Simulation summary

compound & symmetry & system & theory & remark & result \\
\hline
BSF & P21/m & neutral V_F, 24 atoms per supercell & HSE06+D3 & - & calculated occupied-unoccupied gap 2.281 eV; total spin moment per cell 1 Bohr magnetons; largest atomic spin magnetic moment 0.399 Bohr magnetons \\
Bi2Si3O9 & P63/m & Er_Bi, on 1 of 4 sublattice sites & CAM-B3LYP & - & calculated occupied-unoccupied gap 8.081 eV; total spin moment per cell 3 Bohr magnetons; largest atomic spin magnetic moment 2.958 Bohr magnetons \\
PbSnSeTe & Pmm2 & Bi substituting for Te (next to 4 Pb and 2 Sn), 1 in 8 & hybrid DFT (HSE06) & - & calculated occupied-unoccupied gap 0.000 eV \\
HfTiS2Se2 & C2/m & P_S, on 1 of 12 sublattice sites & HSE06+D3(BJ) & - & calculated occupied-unoccupied gap 0.000 eV \\
Pb7S3Se3Te & P1 & Bi_Pb (site 2 of 7), on 1 of 14 sublattice sites & DFT (LDA) & - & calculated occupied-unoccupied gap 0.000 eV \\
RbFeS2O8 & P-3 & N substituting for O (4-fold site), 1 in 24 & hybrid DFT (HSE06) & not the ground state & calculated occupied-unoccupied gap 1.694 eV; total spin moment per cell 16 Bohr magnetons; largest atomic spin magnetic moment 4.293 Bohr magnetons \\
Si5GeSn4 & C2 & Pb_Si (site 5 of 5), on 1 of 15 sublattice sites & r2SCAN+SOC & - & calculated occupied-unoccupied gap 0.068 eV \\
Ba2Si & P31m & Bi substituting for Si (3-fold site), 1 in 9 & hybrid DFT (HSE06) & - & calculated occupied-unoccupied gap 0.000 eV \\
Bi5Sb7 & Cm & - & DFT (LDA) & - & calculated occupied-unoccupied gap 0.000 eV \\
In3Ga4P7 & R3m & neutral Ga_P (site 7 of 7), 42 atoms per supercell & DFT (LDA) & - & calculated occupied-unoccupied gap 0.000 eV \\
WCl3Br & Immm & neutral Br interstitial, 30-atom cell & HSE06+D3(BJ) & - & calculated occupied-unoccupied gap 0.787 eV; total spin moment per cell 1 Bohr magnetons; largest atomic spin magnetic moment 0.438 Bohr magnetons \\
CdZn3Se2Te2 & R3m & neutral Te_Cd, 32 atoms per supercell & optB86b-vdW & - & calculated occupied-unoccupied gap 0.079 eV \\
Y2In3Al3N8 & P-4 & neutral V_Y (site 2 of 2), 32 atoms per supercell & hybrid DFT (HSE06) & doubtful & calculated occupied-unoccupied gap 0.234 eV \\
Cs2TlTiCl6 & R-3 & - & hybrid DFT (HSE06) & - & calculated occupied-unoccupied gap 2.716 eV; largest atomic spin magnetic moment 0.880 Bohr magnetons \\
Bi3AsS3 & P21/m & neutral V_As, 28 atoms per supercell & hybrid DFT (HSE06) & - & calculated occupied-unoccupied gap 0.000 eV \\
Ag2GeSeTe2 & Cm & - & DFT (LDA) & - & calculated occupied-unoccupied gap 0.000 eV \\